Computed values

compound, system, functional, electron work function [eV]
Ga1 Ir2 Ta1, "(100)-cut slab, ~8 Å thick ({110} of the parent tetragonal lattice), outermost Ga replaced by In", DFT-LDA, 4.61